Computed values

With LDA, we obtain for Ag2CaSe2 (P-3m1, trigonal) a volume per atom of 21.4 Å3/atom. Calculations on InCaO6I (P312, trigonal) with LDA (remark: doubtful: it includes the strain energy of another functional's geometry) yield an E_f of -1.80 eV/atom.